NbCoGa2 (P4/mmm)
functional: AM05
net magnetization: 0.07 Bohr magnetons per atom